First-principles data

[DFT (PBEsol)] Si₄GeC [Pm, monoclinic]: mean nearest-neighbour (NN) separation for carbon = 1.540 Å, mean nearest-neighbour (NN) separation for germanium = 2.044 Å
[r2SCAN meta-GGA] Nb₃BC [Pmc2₁, orthorhombic]: mean nearest-neighbour (NN) separation for carbon = 1.787 Å